Simulation summary

Q: What does ωB97M-V/SMD//B3LYP-D4 give for Ga–As bond cleavage in Ga(OH)₂(H₂O)-AsH₂ (GaAs cluster model) by acetic acid in aqueous solution (3 additional explicit water molecules, 1 M etchant, pathway in which the metal first binds the incoming group) (remark: this method missed its lab check; the metal has fewer neighbors than in many solids, so may react far more easily than its film; the metal may hold too few waters; ωB97M-V's barriers on metals are below measured ones)?
A: The gas-phase electronic part of the Gibbs energy barrier at 25 °C is 104.1 kJ/mol, the continuum solvation part of the Gibbs energy barrier at 25 °C is -13.8 kJ/mol, the zero-point part of the Gibbs energy barrier at 25 °C is -15.1 kJ/mol, the thermal enthalpy part of the Gibbs energy barrier at 25 °C is -2.0 kJ/mol and the entropic (-TΔS) part of the Gibbs energy barrier at 25 °C is 4.2 kJ/mol.

Task: estimate the harmonic transition-state theory on RPBE//rev-vdW-DF2 result for SiHCl₃(ads) → SiCl₃(ads) + H(ads) on Si-terminated Mo₃Si(110), CO-precovered at 3.0 nm⁻² (in-plane cell area 1.35 nm²) (remark: any barrier to entering the layer is left out; may be too fast, as any rise to the separated fragments isn't counted).
Answer: log10 of the reaction probability per collision from the gas (300 °C, if the layer doesn't block it) -8.7

Q: What does HSE06-D3(BJ)//r²SCAN+rVV10 with a CCSD(T) cluster correction give for the etch step (*Si)2(*SiH)Si• + CH3F(g) → (*Si)2(*SiH)SiF + CH3(g) (the dangling bond taking F from CH3F) on Si(100)-(2×1):H with one H per dimer atom (simulation cell of 1.18 nm²) (remark: this method missed its lab check on barriers; semilocal DFT tends to lower or remove radicals' barriers)?
A: The activation barrier (from the adsorbed state) is 1.12 eV, the transition-state energy (relative to the separated reactants) is 0.93 eV, the reverse barrier (from the adsorbed products) is 2.05 eV and the overall barrier (largest rise from any state to a later one, desorption included) is 1.12 eV.

Task: estimate the r²SCAN+rVV10//rev-vdW-DF2 result for the reaction Ru(EtCp)(dmpd)* + O* → Ru(cyclo[C(CH2CH3)CCHCHCH])(dmpd)* + OH* on Ru(10-15) precovered with 5.9 O per nm² (1.69 nm² cell, dmpd: 2,4-dimethylpentadienyl) (remark: the same calculation in rev-vdW-DF2 missed its lab check on clean surfaces' barriers; the barrier may be far too high, as the path may not begin at the reactant's lowest pose; the layer rearranges into a higher form than its reference, and a lower one may exist; the search may have missed a lower arrangement of the layer; the clean surface was searched harder than the layer; the clean surface's cell may differ in width; it binds differently on the clean surface).
Answer: energy of the transition state less that on the clean surface, both relative to the gas 2.16 eV

Q: What does HSE06 on r²SCAN geometries give for an O atom (bonded to 2 Ga and 1 Zn at 1.87 to 1.98 Å) in amorphous In-Ga-Zn oxide (In:Ga:Zn = 2:3:1) (defect-free, quenched sample 7) (remark: such values missed their lab check; a learned potential made the glass)?
A: The quadrupole coupling C_Q of ¹⁷O is 5.92 MHz.

Q: What does DFT-r2SCAN give for the (V(As)–S(As)) defect complex in ZB AsGa (total spin moment of 1 μB in the +1 charge state and 0 μB in the 0 charge state) (remark: one charge is never the lowest (negative U); such values missed their lab check)?
A: The relaxation energy (charge 0, from the geometry of charge +1) is 0.29 eV.

Q: What does TASK give for a near-interface V_In at the cation-terminated In₀.₅Ga₀.₅As(001)/Al₂O₃ interface (6.4 Å into the In0.5Ga0.5As from interface 2, the lower cation-terminated (001) face of In0.5Ga0.5As against Al2O3, at a site bonded to 4 As) (remark: one site in one model; a metastable level in HSE06; the same calculation in HSE06 missed its lab check)?
A: The transition level above valence band of In0.5Ga0.5As (-1/-2) is 0.27 eV.

Task: estimate the RPBE result for S diffusion along the Σ5 (001) twist grain boundary in fcc Rh (remark: the same calculation in r2SCAN missed its lab check).
Answer: migration barrier of the pair of substitutional S and a vacancy on Rh sites (along [310]) 0.82 eV, migration barrier of the pair of substitutional S and a vacancy on Rh sites (along [-130]) 0.85 eV, migration barrier of the S interstitial or interstitialcy (along [310]) 0.89 eV and migration barrier of the S interstitial or interstitialcy (along [-130]) 0.87 eV